orthorhombic UGeTe₄ (space group Cmc2₁) by HSE06+D3 → volume 29.5 A^3/atom
trigonal ordered MoSe₀.₅S₁.₅ (space group P3m1), Ta_Mo by the study of a defect (r2SCAN+rVV10, against HSE06's band edges) → E_f(defect) at EF = (EV + EC)/2 for the most favorable chemical potentials -0.54 eV